compound; space group; method; remark; result
Ni4TiZr2Sb4; I-42m; r2SCAN meta-GGA; -; "lattice parameter a 6.007 Å; length of lattice vector c 11.91 Å"
Cu3VSSe3; R3m; TASK; doubtful; electron band mass 1.97 m_0